First-principles data

With LDA, we obtain for kappa-Co$_3$AlC (Pm$\bar{3}$m) (remark: doubtful: the average over energy may be far from the value at the Fermi level itself, and can even change the other way) a density of states within about 0.2 eV of the Fermi level of 0.525 states/eV per atom.